Crystal; System; Functional; Zn–O(ligand carboxyl) bond distance (mean) [Å]; Mean bond length from Zn to the ligand's alcohol OH [Å]; Mean Zn–O(water) bond distance [Å]; Count of donated hydrogen bonds to outer-sphere water; Hydrogen-bond number NHB (donor: outer waters, acceptor: solute)
aqueous [Zn(C6H5O7)(H2O)3]⁻ ion; "octahedral, singlet, ligand bound by 1 alcohol OH and 2 carboxyl O, protonated at coordinated alcohol O; ligand, in any protonation state: citrate"; B3LYP-D4/C-PCM with 12 explicit outer waters; 2.098; 2.179; 2.123; 6; 8